First-principles data

Ti2GaAl (Pmmm), under +1% of biaxial strain in the (001) plane ({100} on the underlying tetragonal axes)
functional: DFT-PBEsol
electronic density of states near the Fermi level (within about 0.4 eV): 0.822 states/eV per atom

4H-carborundum, (10-10) slab, slab thickness 8.1 Å, H-passivated
functional: HSE06@PBE
EA: 1.86 eV